Formula; Functional; Remark; Result
single gold adatom at an A-type step, with its square microfacet, on Pt(111); transition-state theory on RPBE with PBEsol's prefactor; "the same calculation in r2SCAN+rVV10 missed its lab check on barriers; only a scale, as the barrier is under 3 kT"; Γ_hop per path for step descent at 400 °C 9.5e+10 s⁻¹
single titanium adatom at the B-type step edge, with its triangular microfacet, on silver (111); transition-state theory on PBEsol with r2SCAN+rVV10's prefactor; "the same calculation in r2SCAN+rVV10 missed its lab check on barriers; the adatom is metastable, as it's lower once it enters or rearranges the surface"; "Γ_hop per path for step descent at 25 °C 2.0 s⁻¹; Γ_hop per path for step descent at 100 °C 520 s⁻¹; Γ_hop per path for step descent at 250 °C 290000 s⁻¹; Γ_hop per path for step descent at 400 °C 9.6e+06 s⁻¹"
single iridium adatom at the B-type step edge, with its triangular microfacet, on hafnium (0001); transition-state theory on RPBE with PBEsol's prefactor; "the same calculation in r2SCAN+rVV10 missed its lab check on barriers; the adatom is metastable, as it's lower once it enters or rearranges the surface; the program warned about an electronic state"; "Γ_hop per path for step descent at 25 °C 9.3e-20 s⁻¹; Γ_hop per path for step descent at 100 °C 1.9e-13 s⁻¹; Γ_hop per path for step descent at 250 °C 3e-06 s⁻¹; Γ_hop per path for step descent at 400 °C 0.029 s⁻¹"